Calculated properties

1. BiSbTe₃ in R3m, shear strain of +4.5% between the [112̄0] and [11̄00] directions: HSE03 (remark: doubtful: it includes the strain energy of another functional's geometry) strain energy per atom 6.777 meV per atom